Computed values

At the HSE06 ΔSCF on r²SCAN+rVV10 geometries level, a surface Zn atom (bonded to O and 2 F, and to 2 F of the adsorbate; 2.7 Å below the adsorbate-free surface's top heavy atom) beside reacted WF6 (split into F5W (on O and Zn) and F (on Zn)) on fluorinated wurtzite-phase ZnO(10-10) carrying 11.9 F/nm² (surface coverage 0.75 nm⁻²) (remark: its lab check passed, but had no case like this; the surface is metastable, as it has a lower form; its calibration, in a metal, may not carry over; other products may be lower) shows a BE(Zn 2p3/2) relative to E_vac of the surface prior to adsorption (single-line experimental calibration) of 1029.37 eV.